Fr₂PtTe₂ [Immm, #71], neutral francium vacancy, supercell size: 35 atoms, reference: pure elements by r2SCAN => energy of formation 2.06 eV
(112̄0)-oriented Sn₃P₄ surface [R3̄m, #166], 6.1 Å thick film by HSE06 => WF 4.39 eV